Computed values

optB88-vdW gives a sheet of PdBr3 (C2/m) (3 layers) (remark: doubtful: the cells may differ in a second way, such as a distortion that only some of them made, so their differences needn't come from the stated change) an energy of cleavage of 0.37 J m-2. rVV10 predicts that a two-dimensional structure of triclinic Ag1 F12 Ta2 (P-1, no. 2) (2L) has an energy of cleavage of 0.25 J m-2. MACE-MPA-0+D3(BJ) (machine-learned potential) gives a two-dimensional structure of monoclinic Al1 In1 S3 (C2/m, no. 12) (2L) an energy of cleavage of 0.31 J m-2. r2SCAN+D3(BJ) predicts that a two-dimensional structure of rhombohedral Se2 Te1 (R-3m, no. 166) (5L) has an energy of cleavage of 0.36 J m-2. rVV10 gives a two-dimensional structure of trigonal Ca2 Cd1 I6 (P-31m, no. 162) (4L) an energy of cleavage of 0.26 J m-2. PET-OMAD-S+D3(BJ) (machine-learned potential) gives a two-dimensional structure of monoclinic I6 In1 Y1 (C2, no. 5) (1 layer thick) an energy of cleavage of 0.34 J m-2. r2SCAN+D3(BJ) gives a sheet of SnPtO4 (C2/m) (1 layer) an energy of cleavage of 0.48 J m-2. r2SCAN+D3(BJ) gives a sheet of AsSeCl (P63mc) (3 layers) an energy of cleavage of 0.44 J m-2. rev-vdW-DF2 gives a sheet of Hf2NbTe2 (I4/mmm) (3 layers) (remark: doubtful) an energy of cleavage of 0.48 J m-2. r2SCAN+D3(BJ) predicts that a two-dimensional structure of rhombohedral Al2 B4 N5 P1 (R3, no. 146) (2L) has an energy of cleavage of 0.53 J m-2. r2SCAN+D3(BJ) predicts that a two-dimensional structure of monoclinic S2 Se8 Sn5 (C2/m, no. 12) (2L) has an energy of cleavage of 0.31 J m-2. r2SCAN+D3(BJ) gives a sheet of Mo2S2SeTe (Cm) (2 layers) an energy of cleavage of 0.45 J m-2. rVV10 gives a two-dimensional structure of monoclinic S4 Sb6 Te5 (C2/m, no. 12) (1 layer thick) an energy of cleavage of 0.43 J m-2. PET-OMat-S+D3(BJ) (machine-learned potential) predicts that a sheet of In3GaTeSe3 (Pm) (1 layer) has an energy of cleavage of 0.30 J m-2. r2SCAN+D3(BJ)-ATM gives a two-dimensional structure of orthorhombic Se3 Sn2 Te1 (Pmn2$_{1}$, no. 31) (1 layer thick) an energy of cleavage of 0.25 J m-2. HSE06+D3 gives a sheet of Sb2SeTe2 (P-1) (1 layer) an energy of cleavage of 0.25 J m-2.